Compound	Symmetry	Functional	Result
LuAuSn	P63mc	DFT (PBEsol)	near-Fermi-level density of states (DOS, window half-width ≈ 0.2 eV) 0.143 states/eV per atom; Drude plasma energy ħω_p averaged over directions 2.141 eV; ħω_p,ab 2.431 eV; unscreened plasma frequency along c 1.390 eV; direction-averaged ρλ 65.15 10⁻¹⁶ Ω m²; ρ_0λ within the basal plane 52.66 10⁻¹⁶ Ω m²
CaZn2Sb2	P-3m1	DFT (PBEsol)	near-Fermi-level density of states (DOS, window half-width ≈ 0.2 eV) 0.049 states/eV per atom; elastic constant C11 92.84 GPa; elastic constant C12 36.88 GPa; elastic constant C13 29.04 GPa; elastic constant C33 77.38 GPa; elastic constant C44 -1.79 GPa